Computed values

## trigonal C5Nb2Ta2W (space group P3m1)
DFT (r2SCAN) results
remark: doubtful
phonon-limited basal-plane resistivity at 300 K: 76.67 uOhm cm
300 K lattice-scattering resistivity along c: 301.7 uOhm cm
λe-ph: 1.910
electron mean free path at 300 K: 1.214 nm